Computed values

Within HSE06 ΔSCF on r2SCAN+rVV10 geometries, a C atom (in C7H5CoO2; bonded to O and Co) of reacted CoCp(CO)2 (turned into C7H7CoNO2 (with NH2 from the slab, on Hf)) on aminated (001) surface of monoclinic HfO2 with 3.8 bridging NH2 and 3.8 bridging OH groups per nm² (adsorbed at a surface density of 0.95 × 10¹⁴ per cm²) (remark: not checked against measurements; the surface is metastable, as it has a lower form; other products may be lower; less sure, as electrons probably drifted into a level that the hole pulls down) is found to have a core-level C 1s binding-energy shift (relative to C bonded to O and Co in gaseous CoCp(CO)2) of -2.24 eV.

The metal atom (of those within 4 Å) whose 1s level changes most at an O vacancy (charge +2) in amorphous In-Ga-Zn-O (In:Ga:Zn = 1:1:4) was studied in r2SCAN ΔSCF (remark: not checked against measurements; a learned potential made the glass; some sites include a lasting rearrangement of the glass), where its scatter (1σ) of the core-level In 3d binding-energy shift (over 6 sites where that is In) equals 0.15 eV and its scatter (1σ) of the core-level Zn 2p binding-energy shift (over 17 sites where that is Zn) equals 0.27 eV.

Within r²SCAN, Cl diffusion along the coherent interface of Ir(111) with Ru(0001) (1:1 surface cells in registry, relative rotation 0°, ruthenium strained by 0.5% and 0.5%) (remark: this method missed its lab check; an idealized interface) is found to have an activation energy including any defect formation (along [-101]) of 3.48 eV and an activation energy including any defect formation (along [1-21]) of 3.48 eV.

Within r²SCAN, the vacancy-C pair (V_Ti–C_i) in TiSi2 (titanium disilicide) in Fddd (in a hole beside the vacant site, with a the shortest axis and c the longest) (remark: not checked against measurements) is found to have a formation energy relative to that of C's most stable site (extreme Ti-rich limit, where a native defect costs no energy) of 3.52 eV, a formation energy relative to that of C's most stable site (extreme Si-rich limit, where a native defect costs no energy) of 0.00 eV and a formation energy relative to that of C's most stable site (chemical potentials midway between their two extremes) of 1.69 eV.

Within r²SCAN, the Sc-La pair (Sc_Hf–La_Zr) in HfZrO4 (HZO) in Pc (polar o-phase, (001) planes stacked Hf/Zr/Hf/Zr, q = 0) is found to have a Bader charge of O (one atom 4.0 Å from the defect's centre) of -1.33 e, a Bader charge of O (one atom 4.2 Å from the defect's centre) of -1.33 e, a Bader charge of Hf (one atom 4.7 Å from the defect's centre) of 2.64 e and a Bader charge of O (one atom 5.3 Å from the defect's centre) of -1.36 e.

Ta on the Al site in sapphire (aluminum oxide) (charge -3, spin 1/2, about C1 symmetry, nucleus: Al with 4 O at 1.80 to 2.12 Å, 2.67 Å from the atom with the most spin) was studied in HSE06 (remark: this charge is never the stable one; the isotropic part lacks core polarization), where its principal ²⁷Al hyperfine value (smallest in size) equals 8.93 MHz, its principal ²⁷Al hyperfine value (middle in size) equals 15.5 MHz and its principal ²⁷Al hyperfine value (largest in size) equals 34.2 MHz.

HF-induced scission of the Ge–O linkage of GeH3-OH in the aqueous phase (plus 3 explicit H2O, etchant conc. 1 M, proceeding associatively) was studied in ωB97M-V/SMD//B3LYP-D4 (remark: this method missed its lab check), where its Gibbs energy of the second intermediate relative to the separated reactants (adduct, 25 °C) equals 5.5 kJ/mol and its Gibbs energy of the product complex relative to the separated reactants (25 °C) equals 10.7 kJ/mol.

Within r²SCAN, an O atom (bonded to 4 In; 2.97 Å from the defect) at an O vacancy (charge +2; the missing O was bonded to 4 In; nearest metals In at 2.2 Å, In at 2.4 Å, In at 2.7 Å, In at 2.8 Å and In at 3.5 Å) in amorphous In-Ga-Zn-O (In:Ga:Zn = 10:1:1) (remark: not checked against measurements; a learned potential made the glass; without the cell's charged background, about 0.2 eV higher per unit of positive charge; with the core hole its sign may differ) is found to have an initial-state O 1s binding-energy shift (relative to its element's mean in the defect-free film) of 0.69 eV and an initial-state O 1s binding-energy shift (relative to the same atom without the defect) of 0.39 eV.

A C atom (in C8H21N2Si; bonded to 2 H, N and C; C-N 1.49 Å, C-C 1.51 Å) of reacted SiH2(NEt2)2 (split into C8H21N2Si (on W) and H (on W)) on bare W(110) (coverage 0.67 per nm²) was studied in r2SCAN ΔSCF on r2SCAN+rVV10 geometries (remark: not checked against measurements; other products may be lower), where its core-level C 1s binding-energy shift (relative to C bonded to 2 H, N and C in gaseous SiH2(NEt2)2, after adding the adsorbate-free surface's work function) equals -0.34 eV, its initial-state part of the C 1s shift (relative to C bonded to 2 H, N and C in gaseous SiH2(NEt2)2, after adding the adsorbate-free surface's work function) equals 1.77 eV and its final-state (screening) part of the C 1s shift (relative to C bonded to 2 H, N and C in gaseous SiH2(NEt2)2, after adding the adsorbate-free surface's work function) equals -2.11 eV.

The Mg-Mg pair (Mg_Ga–Mg_Ga) in monoclinic gallium(III) oxide (charge +1, spin 3/2, on the Ga site with 6 O at a mean 2.00 Å and the Ga site with 6 O at a mean 2.00 Å, about C1 symmetry, nucleus: Ga with 4 O at 1.81 to 1.91 Å, 3.63 Å from the atom with the most spin) was studied in HSE06, where its quadrupole coupling eQVzz/h of ⁶⁹Ga equals 31.9 MHz, its field-gradient asymmetry η equals 0.22, its net spin on the atom (in its Voronoi cell) equals -0.005 electrons, its net s spin on the atom (in its PAW sphere) equals -0.005 electrons, its net p spin on the atom (in its PAW sphere) equals -0.010 electrons and its net d spin on the atom (in its PAW sphere) equals 0.006 electrons.

Within r2SCAN ΔSCF on HSE06 geometries, a Si atom (bonded to 3 O at 1.61 to 1.62 Å and 1 Cl at 2.03 Å; bonded to the added Cl; 3.7 Å into the amorphous SiO2 from the interface) at an O dangling bond (backed by one Si) with Cl in place of the O (charge 0; 5.5 Å into the amorphous SiO2 from the interface) in a stack of SiO2 on Si(001) (model 3) (remark: atoms' shifts narrowly missed their lab check; one small model of the interface; the frozen core made Si's shifts 12% too large in test molecules) is found to have a core-level Si 2p binding-energy shift (relative to the same atom without the defect) of 0.43 eV.

Zr on Ta's site in Ta2N in P-31m was studied in RPBE on r2SCAN geometries (remark: not checked against measurements), where its solution energy (against bulk Zr and bulk Ta) equals -0.60 eV.

non-polar orthorhombic (Pbcn) HfO2 with Y on 3.12% of the cation sites and V on 3.12% of the cation sites (stress-free, one quasi-random Hf30YVO64 cell) was studied in r2SCAN+rVV10, where its effective coordination number of O equals 2.8 and its mean bond length of O equals 2.067 Å.

Within r2SCAN+rVV10, ferroelectric orthorhombic (Pca2_1) ZrO2 with 1.56% uncompensated oxygen vacancies (per O site) (coherent with the polar phase's (001) plane at -2% biaxial strain, in its own energetically preferred orientation, Zr32O63 simulation cell) (remark: not checked against measurements) is found to have a calculated band gap (counting any defect levels) of 1.67 eV.

Within r²SCAN, the Zr-Mg pair (Zr_Sc–Mg_Sc) in cubic scandia in Ia-3 (charge 0, on the Sc site with 6 O at 2.12 Å and the Sc site with 6 O at 2.08 to 2.16 Å, atom: O with 1 Zr at 2.05 Å, 2 Sc at 2.10 to 2.17 Å and 1 Mg at 2.17 Å, 2.1 Å from the defect) is found to have a Bader charge of O (ground state) of -1.39 e and a change in the Bader charge of O (from the perfect crystal) of -0.01 e.

Within r2SCAN ΔSCF on r2SCAN+rVV10 geometries, an Al atom (bonded to 2 C and Cl, and to O of the surface) of intact adsorbed AlMe2Cl on clean monoclinic ZrO2(-111) slab (adsorbed at a surface density of 0.75 × 10¹⁴ per cm²) (remark: its lab check passed, but had no case like this; its calibration, in a metal, may not carry over) is found to have a core-level Al 2p3/2 binding energy (from the vacuum level of the adsorbate-free surface, calibrated to one measured line) of 78.23 eV.

Within harmonic transition-state theory on RPBE//rev-vdW-DF2, the reaction SiH3CH3* → SiH2CH3* + H* on Si-terminated NiSi2(111) precovered with 15.6 Si per nm² (1.15 nm² cell) (remark: the reactant is unbound in this method, so this means little) is found to have a log10 of the forward rate constant in s⁻¹ (200 °C) of 1.6, a log10 of the forward rate constant in s⁻¹ (300 °C) of 3.3 and a log10 of the forward rate constant in s⁻¹ (400 °C) of 4.6.

Au on the Mg site in rutile magnesium fluoride (chemical potentials referenced to the elemental phases) was studied in HSE06 (remark: not checked against measurements), where its formation energy with Fermi level at valence band top (charge -3) equals 31.74 eV.

Within r²SCAN, La2O3 (lanthana) in P-3m1 (A-type, tensile strain applied along [2-1-10], all other stresses kept at zero) (remark: past the first instability in r2SCAN) is found to have a true tensile stress (at 7.5% tensile strain) of 6.14 GPa, a true tensile stress (at 10% tensile strain) of 8.07 GPa, a true tensile stress (at 12.5% tensile strain) of 9.89 GPa, a true tensile stress (at 15% tensile strain) of 11.5 GPa, a true tensile stress (at 17.5% tensile strain) of 13.0 GPa and a true tensile stress (at 20% tensile strain) of 14.2 GPa.

polar orthorhombic (Pca21) Hf0.5Zr0.5O2 with Tb on 6.25% of the cation sites and compensating vacancies on 1.56% of the O sites (stress-free, one quasi-random Hf15Zr15Tb2O63 cell) was studied in PBEsol (remark: not checked against measurements), where its Hill bulk modulus equals 207 GPa and its Hill shear modulus equals 99 GPa.

The etch step (*O)3SiF + H(g) → (*O)2SiHF + *O• (H• breaking the Si-O back bond, from the Si side) on amorphous SiO2 with 4.1 F per nm² (at a site where one Si atom starts bonded to F at 1.56, O at 1.61, O at 1.62, O at 1.63 Å, 1.45 nm² cell) was studied in transition-state theory on HSE06-D3(BJ)//r2SCAN+rVV10 with a CCSD(T) cluster correction (remark: this method missed its lab check on barriers; one patch of a glass that a learned potential made; one site of one small amorphous model; semilocal DFT tends to lower or remove radicals' barriers; the surface is metastable, as it has a lower form), where its log10 of the rate of crossing the barrier in s⁻¹ (from the gas at 1 Torr, per free site, 25 °C) equals -46.6, its log10 of the rate of crossing the barrier in s⁻¹ (from the gas at 1 Torr, per free site, 250 °C) equals -24.4 and its log10 of the rate of crossing the barrier in s⁻¹ (from the gas at 1 Torr, per free site, 600 °C) equals -12.6.

Within r2SCAN on r2SCAN+rVV10 geometries, a C atom (bonded to 3 C and Ru) of intact adsorbed Ru(EtCp)2 on uncovered (111) face of rhodium (adsorbed at a surface density of 1.01 × 10¹⁴ per cm²) (remark: partly dissociated, with a bond stretched by over 18%) is found to have a Bader charge of C (ground state) of -0.07 e.

Within HSE06, the dangling orbital on indium coordinated by two As and one O in the vicinity of the interface that Al2O3 forms with the In-terminated (001) surface of InAs (bottom cation-terminated (001) InAs/Al2O3 interface #2, site 0.5 Å into InAs) (remark: one site in one model; one charge is only metastable; a charge may be bound only by the small cell; this method failed its lab check on Si and SiC) is found to have a transition level above valence band of InAs (0/-1) of 1.31 eV, a transition level below conduction band of InAs (0/-1) of -1.06 eV, a transition level above valence band of amorphous Al2O3 (0/-1) of 3.13 eV and a transition level below conduction band of amorphous Al2O3 (0/-1) of 2.31 eV.

aq. H2SO5 oxidation of Si(GeH3)(OH)2-GeH3 (Si-Ge bond, SiGe cluster model) (3 more explicit waters, c(etchant) = 1 mol/L, etchant preassembled, oxidation in multiple steps) was studied in LC-ωPBE-D3(BJ)/SMD//B3LYP-D4 (remark: this method missed its lab check; ωB97M-V's barriers for Ge and SiGe are far above those from measured etch rates), where its Gibbs energy barrier at 25 °C (largest rise from the reactants or any minimum reached first) equals 89.6 kJ/mol and its log10 of the Eyring rate per bond in s⁻¹ (25 °C, 1 mol/L of preassociated etchant) equals -2.9.

The vacancy-Al pair (V_N–Al_Si) in sinoite (disilicon dinitride oxide) (charge 0, C1 symmetry, atom: the defect's Al, with 1 O and 2 N as neighbours) was studied in r²SCAN, where its on-site force constant (stiffest axis, with all other atoms held) equals 41.3 eV/Å², its on-site force constant (middle axis, with all other atoms held) equals 32.6 eV/Å² and its on-site force constant (softest axis, with all other atoms held) equals 4.36 eV/Å².

Within PBEsol on rescaled r2SCAN geometries, a freestanding 0.59-nm-thick (101)-oriented thin film of MoSi2 (molybdenum disilicide) in I4/mmm (6-atomic-layer slab, Si-terminated on both sides, unrelaxed spacing of 0.99 Å to the subsurface Mo layer, ordered N adlayer of 7.4 atoms/nm² on the top surface) (remark: partly reconstructed from the ideal cut; functionals differ widely on its moments) is found to have a density of states at the Fermi level (per atom of the conductor) of 0.597 states/(eV atom).

Within r2SCAN with a full core hole, the mean spectrum of 8 random O atoms in amorphous gallium-zinc oxide (1:2 Ga:Zn) (melt-quench model no. 4, without defects, 1 eV smearing, energy calibration from the experimental ZnO peak position) (remark: such values missed their lab check; a learned potential made the glass) is found to have an onset of the O K-edge absorption (where the cross-section reaches 0.25 Mb) of 532.24 eV, a centroid of the O K-edge absorption (over 528 to 548 eV) of 538.74 eV and a peak energy of the O K-edge absorption (the only peak) of 534.9 eV.

A C atom (in C8H18N2Ni; bonded to H, N and 2 C; one of 2 alike) of the adsorbed product of the step Si-H* + Ni(iPr-amd)2 → Si-Ni(iPr-amd)* + HiPr-amd (iPr-amd = N,N'-diisopropylacetamidinato) on hydrogen-passivated Si(100)-2×1 surface with a single H on every dimer atom (adsorbed at a surface density of 0.85 × 10¹⁴ per cm²) was studied in PBEsol ΔSCF on r2SCAN+rVV10 geometries (remark: its lab check passed, but had no case like this; the product may have lower forms), where its core-level C 1s binding energy (from the vacuum level of the adsorbate-free surface, calibrated to one measured line) equals 290.62 eV.

Sn_i migration in α-calcium fluoride (path: the lowest for long-range travel, charge 0) was studied in r²SCAN (remark: depends on the cell's size; a rival form or path lies close; not checked against measurements), where its migration volume (positive if pressure raises the barrier) equals 6.7 Å³, its slope of the migration barrier with tensile biaxial strain in the (001) plane (minimum over orientations) equals -140 meV/%, its slope of the migration barrier with tensile biaxial strain in the (001) plane (maximum over orientations) equals 55 meV/%, its slope of the migration barrier with tensile strain under uniaxial stress along [110] (minimum over orientations) equals -158 meV/% and its slope of the migration barrier with tensile strain under uniaxial stress along [110] (maximum over orientations) equals 84 meV/%.

Within B2GP-PLYP-D3(BJ)//ωB97X-D3(BJ), the gas-phase dissociative electron attachment e⁻ + CrO2(NEtMe)2 → CrO2(NEtMe)⁻ + NEtMe (remark: not checked against measurements; the double hybrid and the other functionals disagree) is found to have a thermochemical threshold energy at 0 K of 2.18 eV.

An O atom (bonded to 1 In and 3 Zn; 3.53 Å from the defect) (the lower in coupling of 2 such) at an O vacancy holding one H (charge +1; as H on metal; the missing O was bonded to 4 Zn; nearest metals Zn at 1.9 Å, Zn at 1.9 Å, Zn at 2.4 Å, Zn at 3.1 Å and Zn at 3.2 Å) in amorphous indium-zinc oxide (1:2 In:Zn) was studied in r²SCAN (remark: such values missed their lab check; a learned potential made the glass), where its quadrupole coupling C_Q of ¹⁷O equals -1.44 MHz and its field-gradient asymmetry η equals 0.75.

The F-F pair (F_O–F_O) in cubic yttria (charge +1, spin 1/2, about C1 symmetry, nucleus: Y with 5 O at 2.21 to 2.35 Å and 1 F at 2.49 Å, 4.07 Å from the atom with the most spin, mean of 2 alike) was studied in HSE06 (remark: hardly checked against measurements for such a metal; this charge is never the stable one; the orbital term is left out, and may be large; the isotropic part lacks core polarization), where its isotropic ⁸⁹Y hyperfine coupling a equals -30.5 MHz and its axial ⁸⁹Y hyperfine coupling b (A∥ = a + 2b) equals -3.23 MHz.